Compound	Symmetry	Case	Method	Remark	Result
zircon-type HfSiO4	-	Cu_{Hf} center, in the q = -3 charge state	r2SCAN	such values missed their lab check; the frozen core may make Si's shifts 10 to 20% too large	initial-state Si 2p core-level binding-energy shift relative to the perfect crystal, averaged over 2 atoms 3.0 Å from the defect center -1.33 eV; defect-induced change in the 2p binding energy of one silicon atom 3.6 Å from the center of the defect (initial-state model, relative to the perfect crystal) -1.10 eV
α-quartz SiO2	P3221	Hf on Si's site next to interstitial Na, charge +1	r2SCAN	such values missed their lab check	initial-state Si 2p core-level binding-energy shift relative to the perfect crystal, averaged over 2 atoms 4.0 Å from the defect center 0.95 eV
4H-SiC	P63mc	Al on Si's site next to interstitial C, 4H polytype, charge +3, on the Si site with 4 C at 1.88 to 1.89 Å	r2SCAN	such values missed their lab check; the frozen core may make Si's shifts 10 to 20% too large	initial-state Si 2p core-level binding-energy shift relative to the perfect crystal, averaged over 2 atoms 3.0 Å from the defect center 1.50 eV; defect-induced change in the 2p binding energy of one silicon atom 3.1 Å from the center of the defect (initial-state model, relative to the perfect crystal) 2.15 eV; initial-state Si 2p core-level binding-energy shift relative to the perfect crystal, averaged over 2 atoms 3.2 Å from the defect center 1.56 eV; initial-state Si 2p core-level binding energy shift relative to the pristine crystal, averaged over 2 atoms at 3.3 Å from the defect center (lower value of 2 inequivalent site types at that distance) 1.10 eV; initial-state chemical shift of the silicon 2p binding energy, referenced to the perfect lattice, for the atom with the higher value of 2 distinct kinds lying 3.3 Å from the centre of the defect 1.59 eV
beta-Si3N4	-	(Ge_{Si}–Ge_{Si}) defect complex, in the q = -2 charge state	r2SCAN	such values missed their lab check	initial-state chemical shift of the silicon 2p binding energy, referenced to the perfect lattice, for the atom with the higher value of 2 distinct kinds lying 2.6 Å from the centre of the defect -1.20 eV; defect-induced change in the 1s binding energy of one nitrogen atom 3.1 Å from the center of the defect (initial-state model, relative to the perfect crystal) -0.81 eV; defect-induced change in the 1s binding energy of one nitrogen atom 3.2 Å from the center of the defect (initial-state model, relative to the perfect crystal) -0.85 eV; initial-state Si 2p ΔBE referenced to the defect-free host (1 atom, distance to defect center 3.5 Å, algebraic minimum over 2 nonequivalent sites at that distance) -1.83 eV; initial-state ΔEB(Si 2p) w.r.t. perfect crystal (avg. of 2 atoms at r = 3.5 Å from defect center, higher-valued of 2 site types at this r) -1.16 eV; defect-induced change in the 1s binding energy of one nitrogen atom 3.6 Å from the center of the defect (initial-state model, relative to the perfect crystal) -0.77 eV